GaPdY (P-6m2, No. 187) was studied in r²SCAN, where its states at the Fermi level per eV per atom of its element (Y 4d) equals 0.58, its states at the Fermi level per eV per atom of its element (Pd 4d) equals 0.21, its states at the Fermi level per eV per atom of its element (Ga 4s) equals 0.037 and its states at the Fermi level per eV per atom of its element (Ga 4p) equals 0.74.
NbNi2B2 (Cmc21) was studied in r²SCAN, where its states at the Fermi level per eV per atom of its element (Nb 4d) equals 0.84, its states at the Fermi level per eV per atom of its element (Ni 3d) equals 0.62 and its states at the Fermi level per eV per atom of its element (B 2p) equals 0.19.
Zr3CoS6 (R-3, No. 148) was studied in r²SCAN, where its states at the Fermi level per eV per atom of its element (Co 3d) equals 0.34, its states at the Fermi level per eV per atom of its element (Zr 4d) equals 0.75 and its states at the Fermi level per eV per atom of its element (S 3p) equals 0.096.
Within r²SCAN+rVV10, InSr2As2 (Cmc21, No. 36) is found to have a states at the Fermi level per eV per atom of its element (Sr 4d) of 0.16, a states at the Fermi level per eV per atom of its element (In 5s) of 0.19, a states at the Fermi level per eV per atom of its element (In 5p) of 0.20, a states at the Fermi level per eV per atom of its element (As 4s) of 0.023 and a states at the Fermi level per eV per atom of its element (As 4p) of 0.20.